r2SCAN + SOC run on UTiNb2O10 in #70, conduction electrons (remark: The electrons are so heavy that they may hop rather than move in bands, which the calculation assumes) finished: largest ratio of power factor to scattering time at room temperature = 1.8 ×10¹⁰ W/(m K² s), largest ratio of power factor to scattering time at 600 K = 1.1 ×10¹⁰ W/(m K² s), largest ratio of power factor to scattering time at 900 K = 0.74 ×10¹⁰ W/(m K² s)
r2SCAN + SOC run on LiYF4 in #88, conduction electrons (remark: The electrons are so heavy that they may hop rather than move in bands, which the calculation assumes) finished: largest ratio of power factor to scattering time at room temperature = 8.0 ×10¹⁰ W/(m K² s), largest ratio of power factor to scattering time at 600 K = 7.6 ×10¹⁰ W/(m K² s), largest ratio of power factor to scattering time at 900 K = 8.0 ×10¹⁰ W/(m K² s)
HSE06 + SOC run on ordered CaZr0.5Ti0.5GeO5 in #2, conduction electrons finished: largest ratio of power factor to scattering time at room temperature = 6.8 ×10¹⁰ W/(m K² s), largest ratio of power factor to scattering time at 600 K = 9.6 ×10¹⁰ W/(m K² s), largest ratio of power factor to scattering time at 900 K = 11 ×10¹⁰ W/(m K² s)
r2SCAN + SOC run on InSe2 in #12, conduction electrons (remark: The undoped crystal's own electrons and holes change the coefficient by 10 μV/K or more up to 10¹⁸ per cm³ at 600 K and up to 10¹⁹ at 900 K, and the second set's often at heavier doping and lower temperature too. Those values hang on the gap, and on giving electrons and holes the same relaxation time. r2SCAN usually makes a gap too narrow. HSE06 gives these bands a gap of 0.87 eV) finished: (PF/τ)_max (300 K, abs(S) ≥ 100 μV/K) = 2.1 ×10¹⁰ W/(m K² s)